monoclinic zirconia (#14), complex of Si substituting for Zr and C substituting for O, charge +3, spin 1/2, on the O site with 3 Zr at a mean 2.09 Å, about C1 symmetry, nucleus: Zr with 7 O at 2.05 to 2.46 Å, 3.21 Å from the atom with the most spin
functional: DD-PBE0 on HSE06 geometries
remark: the isotropic part is numerically unsure by about 3 MHz; the isotropic part lacks core polarization
a_iso(⁹¹Zr): -26.2 MHz

HZO (HfZrO₄) (#7), complex of Ti substituting for Hf and Mg substituting for Hf, polar orthorhombic phase, Hf and Zr in alternate (001) planes, charge -1, spin 1/2, about C1 symmetry, nucleus: Zr with 7 O at 2.03 to 2.29 Å, 2.29 Å from the atom with the most spin
functional: HSE06 hybrid DFT
remark: this charge is never the stable one; the isotropic part is numerically unsure by about 3 MHz; the isotropic part lacks core polarization
a_iso(⁹¹Zr): 9.51 MHz